Simulation summary

* Sn2Ge7Si3 [P3m1], +4.5% shear deformation between [1-100] and [11-20]: GFN1-xTB (tight binding) lowest Γ-point phonon frequency excluding acoustic modes (imaginary reported as negative) 22.46 cm-1
* MgCu2In2S5 [Cm], +3% biaxial strain in the (010) plane: DFT (PBEsol) lowest Γ-point phonon frequency excluding acoustic modes (imaginary reported as negative) 48.87 cm-1
* AlAg5 [P4/mmm], +1.5% [100] uniaxial strain: HSE06 hybrid DFT lowest Γ-point phonon frequency excluding acoustic modes (imaginary reported as negative) 57.04 cm-1
* WPtCaO6 [P312], same cell size and shape as SrPtWO6: DFT-LDA lowest Γ-point phonon frequency excluding acoustic modes (imaginary reported as negative) 108.6 cm-1